- monoclinic HfO2, H interstitial paired with the F interstitial, charge -1, spin 1/2, about C1 symmetry, nucleus: Hf with 7 O at 2.08 to 2.27 Å and 1 H at 2.42 Å, with the most spin: PBEsol on HSE06 geometries (remark: hardly checked against measurements for such a metal; this charge is never the stable one; the orbital term is left out, and may be large; the isotropic part lacks core polarization) isotropic ¹⁷⁷Hf hyperfine coupling a 2.57 MHz, axial ¹⁷⁷Hf hyperfine coupling b (A∥ = a + 2b) 5.75 MHz